Computed values

Q: What does GGA-PBEsol give for a (001) slab of Fe2Pt (I4_1/amd) (film thickness 22.6 Å)?
A: The mean nearest-neighbour distance is 2.570 Å, the height difference between the highest and lowest nuclei in the film is 20.57 Å and the shortest nearest-neighbor distance is 2.485 Å.

Task: estimate the r²SCAN result for a (100) slab of TiCoPtGa (I-4m2) (film thickness 7.7 Å).
Answer: mean nearest-neighbour distance 2.498 Å, height difference between the highest and lowest nuclei in the film 6.378 Å and shortest nearest-neighbor distance 2.443 Å

Task: estimate the r2SCAN+D3(BJ) result for a sheet of Hf2ZrTiTe8 (C2/m) (1 layer).
Answer: mean nearest-neighbour distance 2.845 Å, thickness d from the bottommost to the topmost atom 3.556 Å, cell parameter a 3.939 Å and unit cell dimension b 13.63 Å

Task: estimate the r2SCAN+D3(BJ) result for a 2D sheet of ordered TiS0.5Te1.5 (Pm) (N = 2 layers).
Answer: mean nearest-neighbour distance 2.585 Å, thickness d from the bottommost to the topmost atom 10.14 Å and average interlayer spacing 6.598 Å

Q: What does r²SCAN give for the (110) surface of In3Se4 (C2/m) (3.8 Å film)?
A: The mean nearest-neighbour distance is 2.651 Å, the height difference between the highest and lowest nuclei in the film is 2.856 Å and the shortest nearest-neighbor distance is 2.610 Å.

Q: What does r²SCAN give for a (110) slab of ordered Zr0.8Ti0.2N (I4/m) (film thickness 5.0 Å)?
A: The mean nearest-neighbour distance is 2.136 Å, the height difference between the highest and lowest nuclei in the film is 3.854 Å and the shortest nearest-neighbor distance is 2.118 Å.

Q: What does HSE give for a (110) slab of InAl2As3 (Cmc2_1) (film thickness 12.3 Å)?
A: The mean nearest-neighbour distance is 2.468 Å, the height difference between the highest and lowest nuclei in the film is 10.62 Å and the shortest nearest-neighbor distance is 2.405 Å.

Task: estimate the GGA-PBEsol result for the (11-20) surface of InAl3N2P2 (P3m1) (7.0 Å film).
Answer: mean nearest-neighbour distance 2.023 Å, height difference between the highest and lowest nuclei in the film 6.734 Å and shortest nearest-neighbor distance 1.815 Å

Q: What does GGA-PBEsol give for a (001)-oriented film of MnBiSe2Br (about 13 Å thick, with indium in place of the outermost bismuth)?
A: The mean nearest-neighbour distance is 2.617 Å, the thickness d from the bottommost to the topmost atom is 10.86 Å and the minimum distance d_min from a substitution site to any atom in the rest of the slab is 2.685 Å.

Task: estimate the GGA-PBEsol result for a (100) slab of La2Fe2O3S2 (I4/mmm) (film thickness 5.9 Å).
Answer: mean nearest-neighbour distance 2.182 Å, height difference between the highest and lowest nuclei in the film 4.192 Å and shortest nearest-neighbor distance 1.883 Å

Task: estimate the GGA-PBEsol result for a (110) slab of Au5Zn4Ge (P4/mmm) (film thickness 4.5 Å).
Answer: mean nearest-neighbour distance 2.660 Å, height difference between the highest and lowest nuclei in the film 2.642 Å and shortest nearest-neighbor distance 2.645 Å

Q: What does r²SCAN give for a (010) slab of Rh2O3(II) (film thickness 5.2 Å)?
A: The mean nearest-neighbour distance is 1.960 Å, the height difference between the highest and lowest nuclei in the film is 4.438 Å and the shortest nearest-neighbor distance is 1.869 Å.

Task: estimate the r²SCAN result for the (010) surface of MoSi3C4 (Cm) (6.1 Å film).
Answer: mean nearest-neighbour distance 1.841 Å, height difference between the highest and lowest nuclei in the film 4.619 Å and shortest nearest-neighbor distance 1.785 Å

Task: estimate the r²SCAN result for the (001) surface of Pt3Ag2 (I4/mmm) (10.1 Å film).
Answer: mean nearest-neighbour distance 2.789 Å, height difference between the highest and lowest nuclei in the film 8.036 Å and shortest nearest-neighbor distance 2.787 Å

Task: estimate the HSE result for the (100) surface of MgSO4 (I-4) (5.2 Å film).
Answer: mean nearest-neighbour distance 1.549 Å, height difference between the highest and lowest nuclei in the film 3.033 Å and shortest nearest-neighbor distance 1.455 Å

Task: estimate the r²SCAN result for a (001) slab of TiW2 (I4/mmm) (film thickness 19.0 Å).
Answer: mean nearest-neighbour distance 2.668 Å, height difference between the highest and lowest nuclei in the film 16.92 Å and shortest nearest-neighbor distance 2.606 Å